Calculated properties

GFN1-xTB (tight binding) predicts that neutral antisite rhenium on the selenium sublattice (next to 3 Mo) in Mo₃ReS₄Se₄ (space group Imm2) (cell size N_atoms = 24) (remark: doubtful: it relaxed to a cell whose proportions differ from the given one's by over 8%) has an electronic density of states near the Fermi level (within about 0.4 eV) of 0.560 states/eV per atom.
HSE06 gives the neutral hydrogen interstitial in SrNiSi₂ (space group R3m) (cell size N_atoms = 32) an electronic density of states near the Fermi level (within about 0.4 eV) of 0.183 states/eV per atom.
HSE06 predicts that Cd substituting for Mg in MgHf2C (space group P63/mmc) (1 in 8) has an electronic density of states near the Fermi level (within about 0.4 eV) of 0.463 states/eV per atom.
r2SCAN+SOC predicts that the neutral calcium vacancy (next to 3 Ca, 1 La and 12 Pt) in Ca₃LaPt₈ (space group P1) (cell size N_atoms = 36) has an electronic density of states near the Fermi level (within about 0.4 eV) of 0.553 states/eV per atom.
HSE06 predicts that Ga substituting for Al (next to 6 Ni) in ZrNiCuAl (space group P-3m1) (1 in 8) has an electronic density of states near the Fermi level (within about 0.4 eV) of 0.395 states/eV per atom.
PBEsol predicts that the neutral boron interstitial in Sr₂Zn₄AlGe₃ (space group P4̄m2) (cell size N_atoms = 30) has an electronic density of states near the Fermi level (within about 0.4 eV) of 0.237 states/eV per atom.
HSE06 gives bismuth substituting for antimony (5-fold site) in Sr₂MgPd₄Sb₃ (space group P4̄m2) (dopant: Bi, 6.67%) an electronic density of states near the Fermi level (within about 0.4 eV) of 0.332 states/eV per atom.
r2SCAN gives Ta₄Pt₄Si₃Ge (space group Pm) an electronic density of states near the Fermi level (within about 0.4 eV) of 0.462 states/eV per atom and a ΔH_mix relative to TaPtSi (Pnma) and TaPtGe (Pnma) of -4.025 meV per atom.
optB86b-vdW predicts that PtPd₂Ni₅Si₄ (space group Pm) has an electronic density of states near the Fermi level (within about 0.4 eV) of 0.269 states/eV per atom.
mBEEF gives Mn substituting for Co in L10 CoPt (space group P4/mmm) (12.5% Mn) an electronic density of states near the Fermi level (within about 0.4 eV) of 0.742 states/eV per atom, a spin polarization near the Fermi level of -51.58 %, a M_tot per cell of 21.01 μ_B and a maximum local spin moment of 3.887 μ_B.
HSE06 gives the neutral zirconium vacancy in SrZrPd₂ (space group P4/mmm) (cell size N_atoms = 32) an electronic density of states near the Fermi level (within about 0.4 eV) of 0.503 states/eV per atom.
AM05 predicts that vanadium substituting for titanium in TiIr₃ (space group P6₃/mmc) (sublattice concentration 1/6) has an electronic density of states near the Fermi level (within about 0.4 eV) of 0.837 states/eV per atom.
PBEsol predicts that a neutral Sr vacancy in SrAuZn2Sn (space group I4mm) (25-atom cell) has an electronic density of states near the Fermi level (within about 0.4 eV) of 0.408 states/eV per atom.
r2SCAN+rVV10 gives vanadium substituting for tin in NiAs-type PtSn (sublattice concentration 1/16) (remark: doubtful: the run may have ended in a false, metastable or unconverged electronic or spin state) an electronic density of states near the Fermi level (within about 0.4 eV) of 0.402 states/eV per atom, a spin polarization near the Fermi level of 14.28 %, a M_tot per cell of 2.337 μ_B and a maximum local spin moment of 2.182 μ_B.
PBEsol gives La₂Pd₄As₃P (space group P4̄m2) an electronic density of states near the Fermi level (within about 0.4 eV) of 0.365 states/eV per atom.
r2SCAN gives Y substituting for La in LaPdSi (space group P213) (1 in 8) an electronic density of states near the Fermi level (within about 0.4 eV) of 0.487 states/eV per atom.